DFT results

Task: estimate the HSE06 hybrid DFT result for Os on Al's site in alpha-Al2O3 (R-3c) (charge +1, spin 1, about C1 symmetry, nucleus: Os with 6 O at 1.94 to 2.02 Å, part of the defect and with the most spin) (remark: transition-metal guests' couplings missed their lab check; not fully relaxed; much of the isotropic part may be the PAW potential's error; the PAW potential made test molecules' isotropic parts too large; the orbital term is left out, and may be large; the isotropic part lacks core polarization; in a test radical the isotropic part was over 25% off the all-electron value).
Answer: isotropic ¹⁸⁹Os hyperfine coupling a -333 MHz

Task: estimate the PBEsol on HSE06 geometries result for Os on Hf's site in monoclinic HfO2 (P21/c) (charge -1, spin 1/2, about C1 symmetry, nucleus: Os with 6 O at 2.01 to 2.21 Å, part of the defect and with the most spin) (remark: transition-metal guests' couplings missed their lab check; much of the isotropic part may be the PAW potential's error; the PAW potential made test molecules' isotropic parts too large; the orbital term is left out, and may be large; the isotropic part lacks core polarization).
Answer: isotropic ¹⁸⁹Os hyperfine coupling a -116 MHz